Calculated properties

At the ωB97X-D3(BJ) level, the gas-phase reaction W(NH2)3F3 + NH3 → W(NH2)4F2 + HF shows a first reactant's reacting W–F bond length of 1.90 angstrom, a Mayer's bond order for the reacting tungsten-fluorine bond in the first-listed reactant of 0.92, a q_Hirshfeld(W) in the first reactant of 0.80 e, a r(H-N) for the reacting bond of reactant 2 of 1.01 angstrom and a Mayer bond index for the H-N bond that reacts in the second reactant of 1.00.

According to ωB97X-D3(BJ), the gas-phase ligand exchange WOF4 + Al(N(CH3)2)3 → WO(N(CH3)2)F3 + Al(N(CH3)2)2F has a first reactant's reacting W–F bond length of 1.85 angstrom, a Mayer's bond order for the reacting tungsten-fluorine bond in the first-listed reactant of 1.02, a q_Hirshfeld(W) in the first reactant of 1.01 e, a r(Al-N) for the reacting bond of reactant 2 of 1.78 angstrom, a Mayer bond index for the Al-N bond that reacts in the second reactant of 1.11 and a q(Al) (Hirshfeld, second reactant) of 0.58 e.

At the ωB97X-D3(BJ) level, the reactant complex of the protolysis reaction WOF4 + (CH3)3CNH2 → WO((CH3)3CNH)F3 + HF in the gas phase (2S+1 = 1) shows a W–F separation for the bond that undergoes scission in the reaction of 1.87 angstrom, a Mayer bond order of the W–F bond broken in the reaction of 0.98, a H–N separation for the bond that undergoes scission in the reaction of 1.02 angstrom, a Mayer bond order of the H–N bond broken in the reaction of 0.96, a W-N internuclear distance for the bond formed in going from reactants to products of 2.40 angstrom and a bond order (Mayer) of the W–N bond formed on going from reactants to products of 0.31.

According to ωB97X-D3(BJ), the ligand-exchange pathway from WO(CH3)F3 + Al(CH3)3 to WO(CH3)2F2 + Al(CH3)2F in the gas phase has a first reactant's reacting W–F bond length of 1.86 angstrom, a Mayer's bond order for the reacting tungsten-fluorine bond in the first-listed reactant of 1.01, a q_Hirshfeld(W) in the first reactant of 0.92 e, a r(Al-C) for the reacting bond of reactant 2 of 1.96 angstrom, a Mayer bond index for the Al-C bond that reacts in the second reactant of 1.05 and a q(Al) (Hirshfeld, second reactant) of 0.59 e.